Formula, Symmetry, System, Method, Remark, E_surf [J m-2]
tetragonal GaSn₂Sb(110) slab, #122, slab thickness = 6.7 Å, optB88-vdW, doubtful: it includes the strain energy of another functional's geometry, 0.55